Simulation summary

formula  symmetry  system  method  remark  result
ZnInGaO4  R3m  vacancy on O's site, ordered model, (1 Ga + 3 Zn)-coordinated O site, charge +2, no free-carrier scattering, 1e20 defects/cm³, averaged over directions  PBEsol (partly with r2SCAN force constants) + T-matrix and Boltzmann transport  the same calculation in r2SCAN missed its lab check on dopants that give free carriers; the defect's scattering is probably a little low; the real, disordered material conducts heat much less well; a lower structure may have been missed; this charge state may not be the stable one  phonon thermal conductivity k_ph at room temperature for a Casimir length of 20 nm 4.48 W m⁻¹ K⁻¹; phonon thermal conductivity k_ph at room temperature for a Casimir length of 100 nm 7.18 W m⁻¹ K⁻¹; phonon thermal conductivity k_ph at room temperature for a Casimir length of 1000 nm 11.7 W m⁻¹ K⁻¹
indium gallium oxide (amorphous, 1 In per 1 Ga)  -  Ga atom (bonded to 5 O at 1.88 to 2.16 Å), quenched structure 2, no defects  r2SCAN  such values missed their lab check; a learned potential made the glass  gallium-71 quadrupolar coupling C_Q -9.8 MHz; electric-field-gradient (EFG) asymmetry η 0.48
one Hf atom filling a monovacancy 1.2 Å beneath the Rh(110) surface  -  -  rev-vdW-DF2  -  Hf z-coordinate relative to the top atoms of the clean slab (positive towards vacuum) -1.05 Å; off-site relaxation distance of hafnium 0.15 Å; distance between Hf and the closest Rh atom 2.65 Å; q_Bader(Hf) 1.57 e; maximal displacement magnitude among host atoms 0.11 Å
amorphous In-Ga-Zn oxide (In:Ga:Zn = 3:1:2)  -  O atom (neighbours In at 2.09 Å (which has 5 O), In at 2.16 Å (6 O), In at 2.19 Å (6 O); 3.59 Å from the defect) at an O vacancy (charge +2; the missing O was bonded to 2 In and 1 Ga; nearest metals Ga at 2.4 Å, In at 2.6 Å, Ga at 3.2 Å, In at 3.3 Å and Zn at 3.4 Å)  r2SCAN ΔSCF  not checked against measurements; a learned potential made the glass; without the cell's charged background, about 0.2 eV higher per unit of positive charge  O 1s core-level binding energy shift relative to the O average in the defect-free film -0.16 eV
TiN(111), with a full layer of O in the places of the next N, and H on one O in three, carrying the product of O-H* + MoO2Cl2 → O-MoO2Cl* + HCl  -  reaction MoO2Cl* + H2 → MoHOCl(OH)*, 0.93 nm² supercell  r2SCAN+rVV10  not checked against measurements; a structure isn't fully relaxed; the reference surface relaxed to a lower form; the surface rearranged as it relaxed  transition-state energy relative to the separated reactants 1.16 eV; reaction energy to the adsorbed products, relative to the separated reactants 0.04 eV
slab model of the tetragonal ZrO2 (101) surface (P42/nmc, free-standing, 5 cation layers)  -  indices referred to a 3.6 × 3.6 × 5.2 Å cell, 1 × (2 N substituting for 3 O) per 45 Å² surface cell on each side  one-shot HSE06 on r2SCAN+rVV10 orbitals and geometries  this method missed its lab check; it may have no barrier to the lower form; only metastable; the k-mesh can miss a band edge  ionisation potential from the bulk valence band maximum at the higher-vacuum-level face 8.00 eV; bulk-referenced ionization potential on the side with the lower vacuum level 7.65 eV
α-quartz SiO2(0001) with 9.7 geminal silanols per nm², then modified (OH replaced by F: 6.3 per nm²)  -  recoil ejection of SiF2 from the surface, surface-normal impulse toward the vacuum on all of SiF2, linked to the slab by 2 Si–O bonds, its Si located 1.28 Å below the uppermost atom, 1.44 nm² cell at 0 K  PBEsol on r2SCAN geometries  not checked against measurements  unrelaxed removal energy of neutral SiF2 (all atoms fixed) 10.43 eV
(110)-cut slab of B1-ZnO (Fm-3m) with 3 cationic layers and vacuum on both sides  -  uncovered surfaces  LDA on r2SCAN+rVV10 geometries  not checked against measurements; unsure, as the film's gap is nearly or fully closed in r2SCAN+rVV10; it may have no barrier to the lower form; only metastable  surface energy γ (mean of both faces) 2.02 J/m2; total energy with respect to the bulk wurtzite structure (space group P63mc) 1295.9 meV per cation; magnitude of the vacuum-level step across the film 0.00 eV
a-HfO2 with OH coverage of 6.7 nm⁻²  -  Hf atom (in C11H24HfN3; bonded to 3 N and 5 C, and to 2 O of the surface) of reacted HfCp(NMe2)3 (split into C9H17HfN2 (on O) and C2H7N (with H from the slab, with no bond to the surface)), adsorption density 0.84 nm⁻²  r2SCAN on r2SCAN+rVV10 geometries  one small patch, and a learned potential made the glass; other products may be lower  ground-state q_Bader(Hf) 2.42 e; Bader charge on core-ionised Hf, counting the hole's positive charge 2.40 e; screening electrons gained by the adsorbate with the core hole (Bader count, which overstates charge transfer) 0.20
O vacancy in an Ru(0001)/amorphous SiO2/Ru(0001) stack with 1.1 more O per nm²  -  N = 10.5×10¹³ cm⁻², 1.8 Å from the electrode's outermost plane at interface 2, site with 2 Ru and 1 Si bonds  r2SCAN  one site in one model; only its sign was checked against measurements  shift of the metal/oxide barrier for electrons (positive toward higher effective work function) 0.32 eV
reaction Mo(CH3C(O)CC(CH3)O)(acac)2* → Mo(acac)2* + CH3C(O)CC(CH3)O* on Mo(110)  -  acac: acetylacetonate  RPBE//rev-vdW-DF2  this method puts whole depositions too far uphill  ΔE of reaction with adsorbates at infinite separation -1.12 eV
C  Fd-3m  N on C's site next to N on C's site, charge 0, atom: N with 3 C at 1.44 to 1.45 Å, part of the defect  HSE06 ΔSCF on r2SCAN geometries  such values missed their lab check  ΔE_B(N 1s) relative to N_C (q = +1) -4.41 eV
the reaction CH3F* → CH3* + F* on Al/Ni-terminated NiAl(110)  -  -  RPBE//rev-vdW-DF2  -  apparent activation energy relative to the gas-phase reactant 0.86 eV
N2H4* → NH2NH* + H* on ethylbenzene-precovered Ru(0001) (1.3 molecules/nm²)  -  1.59 nm² cell, PhEt: ethylbenzene  harmonic transition-state theory on r2SCAN+rVV10//rev-vdW-DF2  the same calculation in rev-vdW-DF2 missed its lab check on clean surfaces' barriers  log10 of the forward rate constant in s⁻¹ at 200 °C 6.2; log10 of the forward rate constant in s⁻¹ at 300 °C 7.5; log10 of the forward rate constant in s⁻¹ at 400 °C 8.4; log₁₀(k_−1/s⁻¹), reverse step, per site with θ = 1 for each reacting adsorbate, T = 300 °C -0.6
Lu3Pd2Ga9  Immm, no. 71  cell setting with a < b < c  r2SCAN  -  a-axis length 4.204 Å; unit-cell parameter b 9.409 Å; c 12.284 Å
6-layer stack of BN in Ab Bc Ab Bc Ab Bc stacking  -  stacking listed bottom to top, anions in uppercase  rev-vdW-DF2 with spin-orbit coupling  not checked against measurements  change in average atomic-site electrostatic potential from layer 1 to layer 2 (numbered from the bottom up) 157.1 mV; change in average atomic-site electrostatic potential from layer 2 to layer 3 (numbered from the bottom up) -128.7 mV; change in average atomic-site electrostatic potential from layer 3 to layer 4 (numbered from the bottom up) 130.7 mV; change in average atomic-site electrostatic potential from layer 4 to layer 5 (numbered from the bottom up) -132.1 mV; change in average atomic-site electrostatic potential from layer 5 to layer 6 (numbered from the bottom up) 102.8 mV
Si  Fd-3m, no. 227  substitutional Pt on the Si site at a perfect 60° dislocation, Burgers vector 1/2⟨110⟩, line along ⟨110⟩, glide plane (111), core structure: glide set, with a 5/7 ring and its core atoms paired along the line, one defect per 15.4 Å of line  dielectric-dependent r2SCAN hybrid on r2SCAN geometries  the same calculation in r2SCAN missed its lab check  binding energy to the dislocation in charge state 0 (positive = attractive) 1.75 eV
bare W(110)  -  reaction Hf(NEtMe)4 → C12H31HfN4* + H* (by C-H scission; Hf(NEtMe)4 = tetrakis(ethylmethylamido)hafnium) at a full inhibitor layer of aniline (bound by aniline → C6H6N* + ½ H2; 2.0 per nm²), less one molecule per cell,, 1.48 nm² cell  optB88-vdW//r2SCAN+rVV10  not checked against measurements  reaction energy to the adsorbed products, relative to the separated reactants -2.14 eV
gaseous AlCl3(PMe3)  -  name: trichloro(trimethylphosphine)aluminium  ωB97X-D3(BJ)  -  stockholder (Hirshfeld) charge on Al 0.32 e; Hirshfeld net atomic charge on each chlorine -0.25 e; Hirshfeld charge on the trimethylphosphine ligand 0.43 e
gaseous InMe2(NH2)  -  name: amidodimethylindium  ωB97M-V//ωB97X-D3(BJ)  not checked against measurements  vertical ionisation energy (VIE) 8.80 eV; adiabatic ionisation energy 8.06 eV; adiabatic electron affinity 0.17 eV; negative-ion vertical detachment energy 0.92 eV
gas-phase reaction Ta2(CH3O)10 → 2 Ta(CH3O)5  -  -  r2SCAN+rVV10//PBE0-D3(BJ)  not checked against measurements  ΔH_298 of dissociation 157.1 kJ/mol
single gas-phase pair of neutral He and Ca atoms  -  lowest state found, head-on (180° c.m. scattering), c.m. energies  scalar-relativistic ωB97M-V  not checked against measurements  closest-approach distance at 1000 eV 0.2022 Å; closest-approach distance at 3000 eV 0.1027 Å
gas-phase dissociative electron attachment e⁻ + ScCp3 → ScCp2 + Cp⁻  -  -  r2SCAN-D4//ωB97X-D3(BJ)  not checked against measurements  thermodynamic threshold energy at 0 K 1.24 eV
a free-standing (0001) film of 2 cation layers cut from wurtzite (P63mc) AlN  -  bare, faces named by its polarization as cut  one-shot HSE06 on r2SCAN+rVV10 orbitals and geometries  not checked against measurements; the film left that phase as it relaxed, and what it became depends on the search; the k-mesh can miss a band edge  ionization energy at the positive polar face 6.55 eV; ionization energy of the negative polar surface 6.56 eV; χ (P⁺ surface) 1.44 eV; E_ea (negatively polarised face) 1.44 eV; calculated energy band gap (counting any surface states) 5.12 eV